Computed values

At the HSE12s level, CmPd₃ (Pm3̄m, #221) shows a magnetic moment of 0.00 μB/atom.
According to r2SCAN+SOC, Na₂US₃ (sodium uranium sulfide) (C2/m, #12) has a magnetic moment of 0.31 μB/atom.
At the PBEsol level, HfTi₂Cr₂N₅ (hafnium titanium chromium nitride) (R3m, #160) shows a magnetic moment of 0.41 μB/atom.
According to PBEsol, Ni3Ag (Pmm2) has a magnetic moment of 0.40 μB/atom.
According to SOGGA, Ba₃SrFe₂Se₉ (barium strontium iron selenide) (P3m1, #156) (at 3 GPa) (remark: not the ground state) has a magnetic moment of 0.01 μB/atom.
At the OFR2 level, V4Fe5Ge (P4/mmm) shows a magnetic moment of 0.37 μB/atom.
According to PBEsol, HfNi₇ intermetallic (P6̄m2, #187) (+3.6% shear strain between [1-100] and [0001]) (remark: doubtful) has a magnetic moment of 0.15 μB/atom.
At the HSE06+D3 level, beta-oxygen (O) shows a magnetic moment of 1.00 μB/atom.
At the HSE06 level, NiRuF₆ (nickel ruthenium fluoride) (P312, #149) shows a magnetic moment of 0.50 μB/atom.
At the LDA level, CsCoCl₃ (cesium cobalt chloride) (P6₃/mmc, #194) (+2.25% biaxial strain in the (0001) plane, other dimensions held) shows a magnetic moment of 0.60 μB/atom.
According to PBEsol, LaCuV₂O₇Cl (P4/mmm, #123) (on the lattice of LaCuTa2O7Cl) has a magnetic moment of 0.08 μB/atom.
At the r²SCAN level, CoIr intermetallic (P3m1, #156) shows a magnetic moment of 1.07 μB/atom.